First-principles data

Formula, Space group, System, Theory, ⟨d_NN⟩ [Å], Minimum first-shell coordination distance d_min of Sc [Å], d_max from Sc to its first coordination shell [Å]
ScGa2AlO6, R3, strained +2.4% in shear between [11-20] and [1-100], GGA-PBE, 1.938, 2.038, 2.214